Computed values

crystal  system  functional  Hf-N Wiberg bond order (bond to the leaving group)  net atomic charge of the hafnium centre from intrinsic atomic orbitals [e]  q_IAO(leaving N) [e]  WBI of the newly formed Hf–O bond
first intermediate in the aqueous cleavage of the Hf-N bond of HfF3-NH2 (a cluster model of the oxidised surface of a nitride of Hf) by HF2⁻  3 further explicit waters, etchant at 1 mol/L, a path on which the metal first binds the new group; at this point: with the bond whole and a new group other than water on the metal  ωB97M-V/SMD//B3LYP-D4  0.35  1.88  -0.81  0.49